First-principles data

Compound & System & Theory & Shortest N(adsorbate)-Cu(surface) bond length [angstrom] & Maximum change in C–N bond length upon adsorption [angstrom] \\
\hline
tBuNH2 adsorbed on bare Cu(111) & coverage 1.14 per nm², intact & r2SCAN+rVV10 & 2.10 & 0.024 \\